{"formula": "Li₂MnS₂", "sg": "Ibam, No. 72", "xc": "r2SCAN", "maximum local magnetic moment [Bohr magnetons]": 3.96, "Js [T]": 0.00, "min(E_non-FM) − EFM [meV per magnetic atom]": -224}
{"formula": "NaMg₂CoH₄", "sg": "I4̄2m, No. 121", "xc": "PBE", "E_form [eV per atom]": -0.08}
{"formula": "LiIrAl₂", "sg": "Fm3̄m, No. 225", "xc": "the RPA on formation and cohesion (on PBEsol's orbitals)", "random-phase-approximation (RPA) formation energy [eV per atom]": -0.73}
{"formula": "KMnAs", "sg": "P4/nmm, No. 129", "xc": "r2SCAN", "E_form [eV per atom]": -0.69}
{"formula": "TlYF₆", "sg": "Amm2, No. 38", "xc": "HSE06", "calculated electronic band gap [eV]": 4.49}
{"formula": "LiBH2S", "sg": "Cmme", "xc": "r2SCAN", "mass density [g/cc]": 0.93, "E_coh [eV per atom]": 3.53}
{"formula": "CsEuI3", "sg": "Pnma", "xc": "PBE", "mass density [g/cc]": 4.37, "ΔE vs. competing phases [meV atom⁻¹]": -11, "E_coh [eV per atom]": 2.94}
{"formula": "K₂UTcO₆", "sg": "Fm3̄m, No. 225", "xc": "r2SCAN+U", "E_form [eV per atom]": -2.52}
{"formula": "Fe₈Ge", "sg": "R3̄, No. 148", "xc": "r2SCAN", "E_form [eV per atom]": -0.06}
{"formula": "zavaritskite (bismuth oxyfluoride)", "case": "compare: structure", "xc": "BEEF-vdW against the same structure", "BEEF-vdW excess energy over the more stable structure reported for the trial [meV atom⁻¹]": 9}
{"formula": "LiAu (lithium auride)", "sg": "Fd3̄m, No. 227", "xc": "PBE", "magnetic moment per atom [μB per atom]": 0.00}
{"formula": "Ra₂HgSe₂", "sg": "P4/nmm, No. 129", "xc": "HSEsol", "calculated electronic band gap [eV]": 1.13}
{"formula": "HgTl₂S", "sg": "R3̄m, No. 166", "case": "no spin", "xc": "r2SCAN+rVV10", "rigidity modulus [GPa]": 8, "Young's modulus E [GPa]": 20}
{"formula": "FeGa₂Ge", "sg": "P4₂/mnm, No. 136", "xc": "r2SCAN+rVV10", "mass density [g/cc]": 7.12, "ΔE vs. competing phases [meV atom⁻¹]": 109, "E_coh [eV per atom]": 3.74, "Fermi-level density of states [per eV per atom]": 0.26}
{"formula": "ScOs2O6", "sg": "P42/mnm", "xc": "r2SCAN", "E_form [eV per atom]": -1.86}
{"formula": "OsNCl4", "sg": "Cmc21", "xc": "r2SCAN", "E_form [eV per atom]": -0.32}
{"formula": "LuTaO4", "sg": "I41/a", "xc": "HSE06", "magnetic moment per atom [μB per atom]": 0.00}
{"formula": "ordered Cs₀.₅Rb₀.₅Au", "sg": "Fm3̄m, No. 225", "xc": "r2SCAN+rVV10", "E_form [eV per atom]": -0.27}
{"formula": "LaCuSnS₃", "sg": "P2₁/m, No. 11", "xc": "HSE06", "calculated electronic band gap [eV]": 0.58}
{"formula": "Li₂MnOS", "sg": "P4/mmm, No. 123", "xc": "r2SCAN", "magnetic moment per atom [μB per atom]": 0.00}
{"formula": "Mn₆GaSn", "sg": "P6̄m2, No. 187", "xc": "r2SCAN", "maximum local magnetic moment [Bohr magnetons]": 3.82, "Js [T]": 0.71, "magnitude of the spin polarisation P at the Fermi energy [%]": 13, "min(E_non-FM) − EFM [meV per magnetic atom]": -61}
{"formula": "Ba₂RhIrN₂", "sg": "I4/mmm, No. 139", "xc": "r2SCAN+rVV10", "E_form [eV per atom]": -0.69}
{"formula": "Y₅Ni₂Sb", "sg": "I4/mcm, No. 140", "xc": "r2SCAN", "mass density [g/cc]": 5.81, "E_coh [eV per atom]": 4.61, "Fermi-level density of states [per eV per atom]": 0.81}
{"formula": "(C₆H₂O₂Cl₂)(Cl₂)", "sg": "P1̄, No. 2", "xc": "r2SCAN+D4", "magnetic moment per atom [μB per atom]": 0.00}
{"formula": "Mn2Mo3O9F4", "sg": "P1", "xc": "r2SCAN+U", "minimum of the donor d character at the valence band edge and the acceptor d character at the conduction band edge [%]": 0.0}
{"formula": "LuAuSn", "sg": "F-43m", "xc": "r2SCAN", "E_form [eV per atom]": -0.88}
{"formula": "TlScAlF7", "sg": "P-1", "case": "no spin", "xc": "r2SCAN+rVV10", "mass density [g/cc]": 5.00, "E_coh [eV per atom]": 5.34}
{"formula": "Mn(NH₃)₂Br₂", "sg": "C2/m, No. 12", "xc": "r2SCAN+rVV10", "E_form [eV per atom]": -0.69, "lab value": "Mn(NH3)2Br2 (phase not stated): formation enthalpy = -154.7 kcal/mol (single crystal, 298.15 K)"}
{"formula": "Tl₄Cu₂Fe₄O₉", "sg": "Cm, No. 8", "xc": "r2SCAN", "cell volume per atom [A^3/atom]": 16.9}
{"formula": "Ta₂V₃Be", "sg": "P6₃/mmc, No. 194", "xc": "r2SCAN", "mass density [g/cc]": 10.28, "ΔE vs. competing phases [meV atom⁻¹]": 105, "E_coh [eV per atom]": 5.68, "Fermi-level density of states [per eV per atom]": 1.11}
{"formula": "CsFe₂F₇", "sg": "P4/mmm, No. 123", "xc": "r2SCAN+U fit to orders, Monte Carlo", "Néel temperature from energy mapping [K]": 293}
{"formula": "NaGdSe2", "sg": "R-3m", "xc": "r2SCAN+rVV10", "E_form [eV per atom]": -1.96}